Task: estimate the hybrid DFT (HSE06) result for La$_4$PoTe$_3$ (Pm-3m).
Answer: near-Fermi-level density of states (DOS, window half-width ≈ 0.4 eV) 0.628 states/eV per atom, largest normal-mode wavenumber at the simulation cell's Brillouin-zone center 145.7 cm-1 and ΔE$_{mix}$ vs. Fm-3m LaPo and Fm-3m LaTe 6.182 meV/atom

Task: estimate the DFT (r2SCAN) result for In3S4 (I41/amd).
Answer: near-Fermi-level density of states (DOS, window half-width ≈ 0.4 eV) 0.324 states/eV per atom

Task: estimate the DFT-PBEsol result for Sc2V2GeSi (P4mm).
Answer: near-Fermi-level density of states (DOS, window half-width ≈ 0.4 eV) 0.829 states/eV per atom, electron spin polarization in an energy window around E$_F$ 0.30 % and maximum spin magnetic moment on a single atom 0.157 μ_B

Task: estimate the DFT-PBEsol result for Ag substituting for Mg in Mg2Sc2Au3Zn (P-4m2) (1 in 8).
Answer: near-Fermi-level density of states (DOS, window half-width ≈ 0.4 eV) 0.501 states/eV per atom

Task: estimate the DFT (r2SCAN) result for Cu substituting for Ti in C15 TiCo2 (Fd-3m) (1 in 8).
Answer: near-Fermi-level density of states (DOS, window half-width ≈ 0.4 eV) 1.317 states/eV per atom

Task: estimate the hybrid DFT (HSE06) result for Ba substituting for Sr in Sr2ScPd7P3 (I-4m2) (1 in 4).
Answer: near-Fermi-level density of states (DOS, window half-width ≈ 0.4 eV) 0.333 states/eV per atom

Task: estimate the DFT-PBEsol result for a neutral V$_\text{Mn}$ center (next to 7 Ni and 5 Pd) in Mn$_2$FePd$_3$Ni$_6$ intermetallic (Amm2) (24-atom cell).
Answer: near-Fermi-level density of states (DOS, window half-width ≈ 0.4 eV) 1.062 states/eV per atom, electron spin polarization in an energy window around E$_F$ -18.53 %, net μ$_{spin}$ per cell 25.42 μ_B and maximum spin magnetic moment on a single atom 3.432 μ_B

Q: What does rVV10 give for a Sn$_\text{Pt}$ center in platinum telluride (PtTe) (R-3m) (25% Sn)?
A: The near-Fermi-level density of states (DOS, window half-width ≈ 0.4 eV) is 0.625 states/eV per atom.

Q: What does MN15-L give for aluminum (Al)?
A: The near-Fermi-level density of states (DOS, window half-width ≈ 0.4 eV) is 0.345 states/eV per atom.

Q: What does DFT (r2SCAN) give for Al substituting for Ti in δ′-Ti2N (I41/amd) (5% Al)?
A: The near-Fermi-level density of states (DOS, window half-width ≈ 0.4 eV) is 0.457 states/eV per atom.

Task: estimate the PBEsol+D3 result for an I$_\text{Se}$ center in copper selenophosphate (Cu$_3$PSe$_4$) (P-43m) (1 in 16).
Answer: near-Fermi-level density of states (DOS, window half-width ≈ 0.4 eV) 0.414 states/eV per atom

Q: What does HSE03 give for a neutral Al vacancy (next to 8 Al, 1 Ca and 5 Ni) in CaNi5Al7 (Imm2) (26-atom cell)?
A: The near-Fermi-level density of states (DOS, window half-width ≈ 0.4 eV) is 0.370 states/eV per atom.

Task: estimate the vdW-DF3-opt1 result for Mg$_4$Au$_2$Sn intermetallic (R-3m).
Answer: near-Fermi-level density of states (DOS, window half-width ≈ 0.4 eV) 0.331 states/eV per atom

Task: estimate the DFT (r2SCAN) result for a neutral Vac$_\text{Ir}$ center (site 2 of 3) in V$_2$Ru$_3$Ir$_3$ intermetallic (Pm) (32-atom cell).
Answer: near-Fermi-level density of states (DOS, window half-width ≈ 0.4 eV) 0.923 states/eV per atom

Q: What does hybrid DFT (HSE06) give for a Si$_\text{Al}$ center in TiMo$_5$Al$_2$ intermetallic (P-4m2) (1 in 8)?
A: The near-Fermi-level density of states (DOS, window half-width ≈ 0.4 eV) is 0.395 states/eV per atom.

Q: What does DFT (LDA) give for a Ga$_\text{Co}$ center (next to 9 Co and 3 Pd) in MnFe$_2$Co$_4$Pd$_2$ intermetallic (P3m1) (25% Ga)?
A: The near-Fermi-level density of states (DOS, window half-width ≈ 0.4 eV) is 1.281 states/eV per atom, the electron spin polarization in an energy window around E$_F$ is -26.53 %, the net μ$_{spin}$ per cell is 10.18 μ_B and the maximum spin magnetic moment on a single atom is 2.615 μ_B.

Q: What does hybrid DFT (HSE06) give for a neutral V$_\text{N}$ center (site 8 of 8) in ordered Hf$_{0.375}$Zr$_{0.5}$Ti$_{0.125}$N (Cm) (48-atom cell)?
A: The near-Fermi-level density of states (DOS, window half-width ≈ 0.4 eV) is 0.289 states/eV per atom.

Q: What does DFT-PBEsol give for ZnSn$_2$ intermetallic (Fm-3m) (remark: doubtful)?
A: The near-Fermi-level density of states (DOS, window half-width ≈ 0.4 eV) is 0.327 states/eV per atom.

Q: What does TM give for a Si$_\text{C}$ center (site 1 of 4) in tantalum titanium carbide (Ta$_5$Ti$_2$C$_7$) (R-3m) (14.3% Si)?
A: The near-Fermi-level density of states (DOS, window half-width ≈ 0.4 eV) is 0.367 states/eV per atom.

Task: estimate the r2SCAN+SOC result for a neutral V$_\text{Ga}$ center (4-fold site) in barium zinc gallium silicide (Ba$_2$Zn$_4$Ga$_3$Si) (P-4m2) (30-atom cell).
Answer: near-Fermi-level density of states (DOS, window half-width ≈ 0.4 eV) 0.409 states/eV per atom

Q: What does r2SCAN+SOC give for Ru$_5$PdGa$_5$Pb intermetallic (P1) (far pair)?
A: The near-Fermi-level density of states (DOS, window half-width ≈ 0.4 eV) is 0.470 states/eV per atom.

Task: estimate the DFT (r2SCAN) result for TaMnIrRh intermetallic (I-4m2) (remark: doubtful: it relaxed to a cell whose proportions differ from the given one's by over 8%).
Answer: near-Fermi-level density of states (DOS, window half-width ≈ 0.4 eV) 0.478 states/eV per atom and maximum spin magnetic moment on a single atom 4.044 μ_B

Task: estimate the hybrid DFT (HSE06) result for ScHfAl4 (F-43m).
Answer: near-Fermi-level density of states (DOS, window half-width ≈ 0.4 eV) 0.297 states/eV per atom

Q: What does DFT (r2SCAN) give for ordered ZrW$_{0.5}$Mo$_{0.5}$C$_2$ (P2/m)?
A: The near-Fermi-level density of states (DOS, window half-width ≈ 0.4 eV) is 0.295 states/eV per atom.